Computed values

α-thorium disilicide | r²SCAN | width of the spectral range with hyperbolic behavior 0.00 eV | C* value in CIELAB colour space 8 | CIE L* 83 | CIELAB a* 4 | b* 7 | minimum plasma energy over polarizations 5.50 eV
monoclinic CaAgNiReO6 [P21] | r2SCAN+U | K0 150 GPa
Ba2U2O7 [Imma], temperature: 600 | Boltzmann equation in r2SCAN+U | mean phonon Γ/ω at 600 K (r2SCAN+U BTE) 9.50 %
Ti3Si [I-4] | r²SCAN | ΔEf -0.51 eV atom⁻¹
huntite-type yttrium gallium borate [R32] | r2SCAN+rVV10 | modulus of elasticity in shear 70 GPa | Young's modulus 187 GPa
orthorhombic PbSn2O6 [Pbcn], (010) face | r²SCAN | E_surf 1.41 J/m^2
rhombohedral NaSc3S4 [R-3m] | PBEsol | magnetic moment per atom 0.00 μ_B/atom
rhombohedral AlSiS [R-3m], temperature: 300 | Boltzmann equation in the hybrid HSE06+D3 | mean phonon thermal conductivity at 300 K from Boltzmann transport with the HSE06 hybrid functional 27.91 W/(m·K) | κL along the lowest-κ direction at 300 K (HSE06, BTE) 4.17 W/(m·K) | max/min LTC anisotropy at 300 K (DFT-HSE06 + BTE) 9.54 | average fractional linewidth Γ/ω at T = 300 K from the HSE06 phonon BTE 0.50 % | relative coherence contribution to the lattice thermal conductivity at 300 K (BTE, HSE06) 0.00 %
Pt2GeP2S [Pc] | HSE06 | volume per atom 16.1 Å3/atom
YMg3Si4 [Amm2] | r²SCAN | theoretical band gap 0.00 eV
tetragonal Be5ZnAs2Se3 [I-4m2] | r2SCAN+rVV10 | modulus of elasticity in shear 52 GPa | Young's modulus 129 GPa
monoclinic Sr2BiCdO6 [P21/c] | r²SCAN | magnetic moment per atom 0.10 μ_B/atom